Computed values

1. Hg4SSe2Te in I-42m, neutral Se-on-S antisite, 32-atom cell, from the pure elements: PBEsol E_f 0.0 eV